hafnium(IV) oxide (HfO2) in Pca2_1, (Si_Hf + Al_Hf) complex, charge 0, spin 1/2, about C1 symmetry, nucleus: O with 1 Si at 1.66 Å and 2 Hf at 2.19 to 2.34 Å, 2.57 Å from the atom with the most spin by DD-PBE0 on HSE06 geometries (remark: a lower, rearranged state exists; the electron may be partly the host's own) -> isotropic hyperfine interaction with the oxygen-17 nucleus -15.1 MHz, ¹⁷O dipolar hyperfine coupling T (A∥ = a_iso + 2T) -11.0 MHz, ¹⁷O quadrupole coupling constant -4.42 MHz, local spin population from Voronoi analysis 0.061 electrons
monoclinic zirconium(IV) oxide, (La_Zr + Ge_Zr) complex, charge 0, spin 1/2, about C1 symmetry, nucleus: O with 3 Zr at 2.13 to 2.18 Å and 1 O at 2.15 Å, with the most spin by r2SCAN on HSE06 geometries (remark: a lower, rearranged state exists; in a test radical the isotropic part was over 25% off the all-electron value) -> isotropic hyperfine interaction with the oxygen-17 nucleus -92.1 MHz, ¹⁷O dipolar hyperfine coupling T (A∥ = a_iso + 2T) -85.3 MHz
corundum (aluminum(III) oxide), (La_Al + F_O) complex, charge 0, spin 1/2, about C1 symmetry, nucleus: O with 4 Al at 1.87 to 2.01 Å, 2.01 Å from the atom with the most spin by DD-PBE0 on HSE06 geometries (remark: this charge is never the stable one) -> isotropic hyperfine interaction with the oxygen-17 nucleus -45.2 MHz, ¹⁷O dipolar hyperfine coupling T (A∥ = a_iso + 2T) -4.48 MHz, ¹⁷O quadrupole coupling constant 2.32 MHz, local spin population from Voronoi analysis 0.033 electrons
α-quartz SiO2 in P3221, interstitial K, charge 0, spin 1/2, about C1 symmetry, nucleus: O with 2 Si at 1.58 to 1.68 Å, 1.68 Å from the atom with the most spin by DD-PBE0 on HSE06 geometries (remark: this charge is never the stable one) -> isotropic hyperfine interaction with the oxygen-17 nucleus -138 MHz, ¹⁷O dipolar hyperfine coupling T (A∥ = a_iso + 2T) -14.5 MHz, ¹⁷O quadrupole coupling constant -4.41 MHz, local spin population from Voronoi analysis 0.105 electrons